Calculated properties

formula & case & method & remark & base-10 logarithm of the unimolecular rate constant from the adsorbed state in s⁻¹ at 250 °C \\
\hline
non-crystalline SiO$_{2}$ with 4.1 surface OH groups per square nanometer & reaction [CHO2]* + Hf(NMe2)4 → NMe2* + [CHO2]Hf(NMe2)3 (Hf(NMe2)4 = tetrakis(dimethylamido)hafnium) at a full inhibitor layer of HCOOH (bound by HCOOH + OH* → CHO2* + H2O; 4.1 per nm²), cell footprint 1.45 nm², gas pressure set to 10 Pa & transition-state theory on rev-vdW-DF2//r²SCAN+rVV10 & not checked against measurements; an unconfirmed saddle; one patch of a glass that a learned potential made; the slab has a lower form; with estimated vibrations & 2.0 \\